{"compound": "B1 lead selenide", "experimental value": "zone-centre TO phonon 44 cm⁻¹ (NaCl type, 77 K)", "method": "HSE06+D3", "TO phonon frequency at Γ [1/cm]": 57.2}
{"compound": "chalcopyrite CuGaSe2", "space_group": "I-42d", "experimental value": "Debye temperature 275 K (chalcopyrite)", "method": "revPBE+D3", "longitudinal wave velocity vl [km s⁻¹]": 4.39, "transverse sound velocity [km s⁻¹]": 2.25, "Debye temperature (ΘD) [K]": 267}
{"compound": "Sr2CuO2Br2", "space_group": "I4/mmm", "method": "r²SCANh", "remark": "in its own antiferromagnetic order", "net magnetic moment μ [μB/atom]": 0.0}
{"compound": "hcp holmium", "space_group": "P63/mmc", "experimental value": "ordered moment 9.7 μB (for Ho, neutron diffraction)", "method": "DFT (PBE)", "remark": "4f moments left out", "μ_spin(Ho) [μB]": 0.00}